protonolysis reaction MoO₂Br₂(g) + CH₃SH(g) → MoO₂(CH₃S)Br(g) + HBr(g) by ωB97M-V//ωB97X-D3(BJ) (remark: this method missed its lab check on transition metals' reaction enthalpies) -> ΔH_r(T = 298 K) 24.2 kJ mol⁻¹, molar Gibbs energy change on reaction at 100 °C and a pressure of 1 bar 27.6 kJ mol⁻¹, molar Gibbs energy change on reaction at 200 °C and a pressure of 1 bar 28.8 kJ mol⁻¹, molar Gibbs energy change on reaction at 300 °C and a pressure of 1 bar 30.0 kJ mol⁻¹, molar Gibbs energy change on reaction at 400 °C and a pressure of 1 bar 31.1 kJ mol⁻¹
Re in P6₃/mmc, Sc impurity by RPBE on r²SCAN geometries (remark: the same calculation in r2SCAN missed its lab check on differences between solutes) -> equilibrium vacancy-mechanism diffusion activation energy Q, measured from its lowest-energy site 4.19 eV
α-quartz SiO₂ in P3₂21, potassium interstitial defect adjacent to a carbon atom occupying a silicon lattice site, charge 0, spin 1/2, about C1 symmetry, nucleus: Si with 4 O at 1.60 to 1.62 Å, 2.86 Å from the atom with the most spin by r²SCAN on HSE06 geometries (remark: the isotropic part lacks core polarization) -> ²⁹Si Fermi contact term -43.7 MHz, axial spin-dipolar term b of the ²⁹Si A-tensor (A∥ = a_iso + 2b) -3.30 MHz
Ru solute at the CSL-matched Rh(111)‖Ti(0001) interface, 1.00 nm² of interface per solute atom, supercell with 16:13 surface cells, rotation angle 13.9°, in-plane strains in Ti of 1.6% and 1.6% by r²SCAN (remark: this method missed its lab check; an idealized interface, with no sites tried inside the Ti; a lower structure may exist; the conductor would break within itself first) -> Rice-Wang strengthening energy per solute atom (positive = strengthening, negative = embrittling), solute remaining on the Rh surface -0.23 eV, areal change in interface separation energy caused by the solute, solute left on the Rh surface -0.04 J m⁻²
cubic Y₂O₃ in Ia3̄, zirconium atom occupying an yttrium lattice site, charge 0, spin 1/2, on the Y site with 6 O at a mean 2.28 Å, about C3 symmetry, nucleus: Y with 6 O at 2.25 to 2.32 Å, 3.5 Å from the atom with the most spin, mean of 3 alike by PBEsol on HSE06 geometries -> spin density integrated over the atom's Voronoi cell 0.002 electrons
theta-Al₂O₃ in C2/m, hydrogen interstitial defect adjacent to a hydrogen interstitial defect, defect charge -1, electron spin 1/2, point symmetry ~C1 by DD-PBE0 on HSE06 geometries (remark: this charge is never the stable one) -> total spin-up minus spin-down population of the Al atoms 0.07 electrons, total spin-up minus spin-down population of the H atoms 0.52 electrons, total spin-up minus spin-down population of the O atoms 0.41 electrons
pre-reaction complex of the gas-phase protonolysis WO₂Cl₂ + CH₃CH(CH₃)OH → WO₂(CH₃CH(CH₃)O)Cl + HCl, multiplicity: singlet by ωB97X-D3(BJ) -> distance between the W and Cl atoms whose bond is broken in the reaction 2.35 Å, Mayer bond order for the tungsten–chlorine bond that undergoes cleavage in the reaction 0.88, distance between the H and O atoms whose bond is broken in the reaction 0.97 Å, Mayer bond order for the hydrogen–oxygen bond that undergoes cleavage in the reaction 0.92, W–O distance (bond formed in the reaction) 2.23 Å, Mayer bond order of the new W–O bond made by the reaction 0.36
perovskite CaTiO₃ supercell of 8 formula units with 1 Ti replaced by Zn and another 2 by Nb, stress-free P1 cell, most stable ordering found, pseudocubic frame with a ≤ b ≤ c, single-domain state at 0 K, strain held fixed by r²SCAN+rVV10 with PBEsol's Born charges and ε∞ (remark: this method missed its lab check; the cell is polar, so this may be a frozen ferroelectric's response; r2SCAN+rVV10 overestimates undoped CaTiO3's permittivity) -> relative permittivity ε_r in the b direction from the D–E chord between ±1 MV/cm 149, field-induced polarization at 1 MV/cm along the b axis, for the stiffer field polarity 11.40 μC cm⁻², W_st (1 MV/cm, E ∥ b, stiffer sense) 4.52 J/cm³, P_ind along b at 1 MV/cm (softer field polarity) 14.73 μC cm⁻², energy storage density at 1 MV/cm along b, in the softer direction 4.48 J/cm³
O vacancy near an interface of the Al₂O₃/SiO₂/Si(001) stack, interface 4 between the lower (001) face of Si and amorphous SiO₂, 2.6 Å into the SiO₂, 2 Si nearest neighbours by HSE (remark: one site in one model; the defect moves or rebonds away from this site; this method missed its lab check) -> disproportionation energy U_eff for 2 D^q → D^(q+1) + D^(q−1), q = +1 -1.00 eV
YAG (Y3Al5O12) in Ia-3d, Cr on Al's site, on the 16a site with 6 O neighbours at a mean 1.92 Å by r²SCAN with HSE06 band edges (remark: this method missed its lab check on levels) -> zero-phonon line energy E_ZPL for capture of an electron by the defect with charge +1 4.20 eV, Franck–Condon relaxation energy on electron trapping by the +1 charge state 0.96 eV, mean energy of the phonons coupled to electron capture by a center of charge +1 86 meV, lower bound on the Huang–Rhys factor S for electron capture in charge state +1 11.2, classical energy barrier to non-radiative electron capture by the defect in charge state +1 2.72 eV, spectral width of the emission at T = 300 K (e⁻ capture, initial q = +1) 0.70 eV
Si(110) surface with all other sites capped by H, band of the rock of BH2 bonded to two Ge (mixed with the twist of BH2 bonded to two Ge; one mode per cell) at the reacting site after the step B2H6(g) → BH3* + BH3(g) (at two bonded surface atoms (bare Ge and bare Ge)), in-plane cell area of 1.3 nm² by rev-vdW-DF2 (remark: the product may have lower forms) -> harmonic normal-mode frequency 608 cm-1
reaction CH₂OH* → CHOH* + H* on Si-terminated ZrSi₂(021) (axes c < a < b) by harmonic transition-state theory on optB88-vdW//rev-vdW-DF2 (remark: the same calculation in rev-vdW-DF2 missed its lab check on barriers) -> log10 k_fwd (s⁻¹) at 200 °C 1.1, log10 k_fwd (s⁻¹) at 300 °C 3.1, log10 k_fwd (s⁻¹) at 400 °C 4.5, 300 °C reverse rate constant per site at unit coverages, log10(k/s⁻¹) 6.2
amorphous In-Ga-O with In:Ga = 1:5, O atom (bonded to 3 Ga; to 1 In and 3 Ga without the defect; 3.64 Å from the defect) at an O vacancy (charge 0; the missing O was bonded to 1 In and 2 Ga; nearest metals In at 1.4 Å, Ga at 1.5 Å, Ga at 2.5 Å, In at 3.4 Å and Ga at 3.6 Å) by HSE06 on r²SCAN geometries (remark: such values missed their lab check; a learned potential made the glass) -> C_Q (e²qQ/h) of ¹⁷O 5.72 MHz
the gas-phase dissociative ionization e⁻ + CoH(cod) → Co(cod) + H⁺ + 2 e⁻, cod: 1,5-cyclooctadiene by r²SCAN-D4//ωB97X-D3(BJ) (remark: not checked against measurements; a ground state's spin is unsure) -> E_th (thermochemical, 0 K) 16.11 eV
bare Pd(111), reaction N2H4 → NHNH2* + H* (dissociative adsorption), 1.05 nm² cell by r²SCAN+rVV10 (remark: this method missed its lab check on barriers; r2SCAN+rVV10's magnetism here may be an artefact) -> activation barrier from the adsorbed state 1.05 eV, ΔE_TS with reactants at infinite separation as reference -0.27 eV, activation energy of the reverse reaction 1.04 eV
extra Ir atom in organosilicate glass (SiCOH) with CH₂ as a quarter of its bridges, net charge 0, mean of the cells by r²SCAN (remark: the glass is a bond-switching model) -> Bader charge of Ir at the start of migration -0.99 e, net spin moment at the start of migration 1 Bohr magnetons, NN distance of Ir (initial state, IS, of the migration path) 2.04 Å, network deformation energy of the glass in the initial configuration of the diffusion hop 6.39 eV
Al2O3 on Al0.25Ga0.75N(0001), Al atom (bonded to 4 O at 1.86 to 2.08 Å; 1.6 Å from the defect's centre; 4.1 Å into the amorphous Al2O3 from the interface at the Ga face (0001) of Al0.25Ga0.75N) at an O vacancy (charge 0; 3.6 Å into the amorphous Al2O3 from the interface at the Ga face (0001) of Al0.25Ga0.75N) in a stack by PBEsol ΔSCF on HSE06 geometries (remark: atoms' shifts narrowly missed their lab check; one small model of the interface; the glass has partly ordered; the frozen core made Al's shifts 12% off in test molecules) -> Al 2p core-level shift relative to the same atom in the defect-free structure -0.78 eV, initial-state Al 2p binding energy shift relative to the same atom in the defect-free structure -0.09 eV, core-hole screening contribution to the Al 2p shift with respect to the same atom in the absence of the defect -0.69 eV
Au monomer at an A step (square microfacet) on Ru(0001) by GGA-PBEsol (remark: the same calculation in r2SCAN+rVV10 missed its lab check on barriers) -> E_a for hopping on the upper terrace 0.114 eV, diffusion barrier for hopping along the lower step edge 0.458 eV, energy barrier for an adatom at the upper step edge to hop down to the lower terrace 0.311 eV, ES barrier for descent by hopping, E_saddle(step) − E_saddle(terrace) 0.132 eV
amorphous In-Zn-O with In:Zn = 1:2, O atom (bonded to 1 In and 3 Zn; 3.38 Å from the defect) at an O vacancy holding one H (charge +1; as H on metal; the missing O was bonded to 4 Zn; nearest metals Zn at 1.9 Å, Zn at 1.9 Å, Zn at 2.4 Å, Zn at 3.1 Å and Zn at 3.2 Å) by LAK on r²SCAN geometries (remark: such values missed their lab check; a learned potential made the glass) -> C_Q (e²qQ/h) of ¹⁷O -3.27 MHz
Gd-substituted Pbca HfO₂ (antipolar orthorhombic), Gd/(all cations) = 6.25%, compensating O vacancy site fraction = 1.56%, Hf₃₀Gd₂O₆₃ SQS supercell, one configuration, matched to the polar phase's (001) plane at +1% biaxial strain, own lowest-energy orientation by r²SCAN (remark: not checked against measurements) -> smallest pseudocubic lattice constant 5.010 Å, intermediate-length cell edge in the pseudocubic setting 5.100 Å, longest pseudocubic axis 5.320 Å
luzonite-type Ga₃AlAs₄, rhenium atom occupying a gallium lattice site, ordered alloy by DD-RSH-CAM (remark: spin-orbit coupling matters here, and is left out; less sure for a partly filled d or f shell) -> charge-state transition level (0/+) referenced to the VBM 0.45 eV, charge-state transition level (0/+) under the CBM 1.44 eV, charge-state transition level (-/0) referenced to the VBM 1.70 eV, charge-state transition level (-/0) under the CBM 0.20 eV
one N₂ molecule on free-standing 1L 1H-WS₂ with a closest-spaced pair of S vacancies, one in the upper and one in the lower face, at the saddle point for passage through the sheet by r²SCAN+rVV10 (remark: the top is a crossing of two spin states, not a saddle; the spin crossing may be too high; the gas bonds to the opening on its way, and may stay there; the molecule splits and forms again on the way; the molecule can also react with the sheet) -> vertical distance from the center of mass (COM) to the sheet's midplane 2.05 Å, in-plane radial distance r of the center of mass from the defect center 0.15 Å, tilt of the molecule's axis away from the membrane normal 5 deg, q_Bader(molecule) -0.68 e, shortest N(molecule)–W(sheet) distance 2.13 Å, N-N bond length in the molecule 1.172 Å
amorphous In-Ga-Zn oxide (In:Ga:Zn = 2:3:1), O atom (bonded to 2 In and 1 Ga; 2.58 Å from the defect) at an O vacancy holding two H (charge 0; as two H on metals; the missing O was bonded to 1 In, 2 Ga and 1 Zn; nearest metals Ga at 2.0 Å, Ga at 2.2 Å, In at 2.3 Å, Zn at 2.8 Å and Ga at 3.4 Å) by r²SCAN (remark: such values missed their lab check; a learned potential made the glass) -> C_Q (e²qQ/h) of ¹⁷O 4.87 MHz, η_Q 0.49
bulk crystalline ZnCl₂ in Pna21, etch reaction ZnCl2(s) + 2 pyridine(g) → ZnCl2(py)2(g) (py = pyridine) by ωB97M-V//r²SCAN+rVV10 (remark: only r2SCAN+rVV10 has a lab check's verdict) -> overall energy of reaction per atom etched -0.54 eV